Simulation summary

Ti₆NbAl₅ (Cmmm, orthorhombic) ((010) in-plane biaxial strain of +2.4%) was studied in rMS-RPBEl, where its density of states within about 0.4 eV of the Fermi energy equals 0.842 states/eV per atom. Within HSE, W₂MnPtNi₂ (P4mm, tetragonal) ((100) in-plane biaxial strain of -1.6%) is found to have a density of states within about 0.4 eV of the Fermi energy of 0.511 states/eV per atom and a largest local magnetic moment (spin contribution) of 3.893 Bohr magnetons. Ti5Co7 (P-3m1) was studied in GGA-PBEsol, where its density of states within about 0.4 eV of the Fermi energy equals 1.316 states/eV per atom, its spin polarisation of the electronic states near the Fermi level equals -6.58 % and its largest local magnetic moment (spin contribution) equals 0.800 Bohr magnetons. Within DFT-LDA, NbCoNiAl (P4̄3m, cubic) (remark: doubtful) is found to have a density of states within about 0.4 eV of the Fermi energy of 0.847 states/eV per atom. Within WC, CaFe7O12 (Im-3) (remark: not the ground state) is found to have a density of states within about 0.4 eV of the Fermi energy of 0.813 states/eV per atom, a spin polarisation of the electronic states near the Fermi level of -80.89 % and a largest local magnetic moment (spin contribution) of 2.381 Bohr magnetons. Within r²SCAN, Mg₂Hg₂Zn₃CuS₈ (Pm, monoclinic) is found to have a density of states within about 0.4 eV of the Fermi energy of 0.300 states/eV per atom. Within HSE, LaY3Ag4O4 (I4mm) (+2% biaxial strain in the (100) plane) is found to have a density of states within about 0.4 eV of the Fermi energy of 0.184 states/eV per atom. Cu₃Co₄Ni₅ (Pmm2, orthorhombic) (20 GPa) was studied in LAK, where its density of states within about 0.4 eV of the Fermi energy equals 0.768 states/eV per atom, its spin polarisation of the electronic states near the Fermi level equals -67.09 % and its largest local magnetic moment (spin contribution) equals 2.003 Bohr magnetons. Zr2PtNiSi4 (Cmc21) (+2.25% biaxial strain in the (001) plane) was studied in r²SCAN, where its density of states within about 0.4 eV of the Fermi energy equals 0.474 states/eV per atom, its E_strained − E_unstrained equals 10.82 meV per atom and its direction-averaged in-plane stress σip (positive for tension) equals 4.775 GPa. Mn2Pd4InSn (R-3m) (spins ferromagnetic) was studied in r²SCAN, where its density of states within about 0.4 eV of the Fermi energy equals 0.387 states/eV per atom, its spin polarisation of the electronic states near the Fermi level equals -14.32 % and its largest local magnetic moment (spin contribution) equals 4.044 Bohr magnetons. Within DFT-LDA, Fe₇Pt₂Pd₅ (P4/mmm, tetragonal) (same cell size and shape as Fe₇Pt₂Ni₅) is found to have a density of states within about 0.4 eV of the Fermi energy of 0.971 states/eV per atom, a spin polarisation of the electronic states near the Fermi level of -9.18 % and a largest local magnetic moment (spin contribution) of 2.581 Bohr magnetons. Within vdW-DF3-opt2, Sn₂Pt₃S₅Se₅ (P3m1, trigonal) (8 GPa) is found to have a density of states within about 0.4 eV of the Fermi energy of 0.190 states/eV per atom. Within GGA-PBEsol, Ca₂CrO₄ (I4/mmm, tetragonal) (ferromagnetic order) is found to have a density of states within about 0.4 eV of the Fermi energy of 0.314 states/eV per atom, a spin polarisation of the electronic states near the Fermi level of 83.95 % and a largest local magnetic moment (spin contribution) of 1.641 Bohr magnetons. Sn₂GeTeSe₃ (P1, triclinic) (P1 ordering, 42% unlike pairs) was studied in GGA-PBEsol, where its density of states within about 0.4 eV of the Fermi energy equals 0.360 states/eV per atom and its energy relative to the Cm ordering equals -0.722 meV per atom. HfNb₃Pt₄Si₄ (Pm, monoclinic) was studied in GGA-PBEsol, where its density of states within about 0.4 eV of the Fermi energy equals 0.521 states/eV per atom. Mn₂Ni₃Zn (P3̄m1, trigonal) was studied in r²SCAN, where its density of states within about 0.4 eV of the Fermi energy equals 0.396 states/eV per atom, its spin polarisation of the electronic states near the Fermi level equals -21.07 % and its largest local magnetic moment (spin contribution) equals 3.781 Bohr magnetons. InAu2Al2P5 (C2221) was studied in GGA-PBEsol, where its density of states within about 0.4 eV of the Fermi energy equals 0.394 states/eV per atom. Within r²SCAN, Pd₈Sn₃ (C2/m, monoclinic) (uniaxial ε_[100] = +4.5%, ε⊥ = 0) (remark: doubtful: the average over energy may be far from the value at the Fermi level itself, and can even change the other way) is found to have a density of states within about 0.4 eV of the Fermi energy of 0.431 states/eV per atom. Within HSEsol, Ni2AuCuIn8 (P422) (+0.75% shear strain between [001] and [110]) is found to have a density of states within about 0.4 eV of the Fermi energy of 0.348 states/eV per atom. Sr₃TiAl₂O₉ (P3̄m1, trigonal) was studied in optB88-vdW, where its density of states within about 0.4 eV of the Fermi energy equals 0.554 states/eV per atom. Within r²SCAN, BaSrCa₂Zn₄Sn₄ (C2/m, monoclinic) (remark: doubtful) is found to have a density of states within about 0.4 eV of the Fermi energy of 0.210 states/eV per atom. TaV₂Ni₆Mg₃ (Cmmm, orthorhombic) was studied in GGA-PBEsol, where its density of states within about 0.4 eV of the Fermi energy equals 0.776 states/eV per atom, its Voigt–Reuss–Hill shear modulus equals 59.59 GPa, its isotropic Young's modulus in the Voigt–Reuss–Hill (VRH) scheme equals 156.0 GPa, its νH equals 0.309, its longitudinal sound velocity vl (polycrystalline) equals 5.333 km s⁻¹ and its transverse elastic wave velocity in the polycrystal equals 2.802 km s⁻¹. C14 TiCr2 (P63/mmc) (-2.25% biaxial strain in the (10-10) plane) was studied in DFT-LDA, where its density of states within about 0.4 eV of the Fermi energy equals 0.779 states/eV per atom. Within GGA-PBEsol, MnAu₁₄Sn (P4/mmm, tetragonal) is found to have a density of states within about 0.4 eV of the Fermi energy of 0.391 states/eV per atom, a spin polarisation of the electronic states near the Fermi level of -11.53 % and a largest local magnetic moment (spin contribution) of 4.198 Bohr magnetons. SrMgZnSi₂ (I4̄m2, tetragonal) was studied in r²SCAN, where its density of states within about 0.4 eV of the Fermi energy equals 0.232 states/eV per atom. CaLaGdCu₆ (P6/mmm, hexagonal) was studied in HSE, where its density of states within about 0.4 eV of the Fermi energy equals 0.478 states/eV per atom, its spin polarisation of the electronic states near the Fermi level equals 7.05 % and its largest local magnetic moment (spin contribution) equals 7.265 Bohr magnetons. Within r²SCAN, paramontroseite vanadium dioxide is found to have a density of states within about 0.4 eV of the Fermi energy of 0.415 states/eV per atom, a spin polarisation of the electronic states near the Fermi level of 99.93 % and a largest local magnetic moment (spin contribution) of 0.848 Bohr magnetons. Within GGA-PBEsol, Zr₄Fe₇Ge₆ (Im3̄m, cubic) (remark: doubtful) is found to have a density of states within about 0.4 eV of the Fermi energy of 0.774 states/eV per atom, a spin polarisation of the electronic states near the Fermi level of -32.24 % and a largest local magnetic moment (spin contribution) of 1.072 Bohr magnetons. Within r²SCAN, Ti₂Co₈Zn₃InGa₂ (I4/mmm, tetragonal) is found to have a density of states within about 0.4 eV of the Fermi energy of 0.415 states/eV per atom. Within r²SCAN, La₂NiAlO₆ (R3̄, rhombohedral) (ferromagnetic order) is found to have a density of states within about 0.4 eV of the Fermi energy of 0.208 states/eV per atom, a spin polarisation of the electronic states near the Fermi level of 99.67 % and a largest local magnetic moment (spin contribution) of 0.996 Bohr magnetons. Within vdW-DF, ReSnTeS₂Se (Cm, monoclinic) ((010) in-plane biaxial strain of +3%) is found to have a density of states within about 0.4 eV of the Fermi energy of 0.405 states/eV per atom. Ta₂WMoSe₈ (P6̄m2, hexagonal) (+0.8% [112̄0] uniaxial strain) was studied in HSE06+D3(BJ), where its density of states within about 0.4 eV of the Fermi energy equals 0.269 states/eV per atom.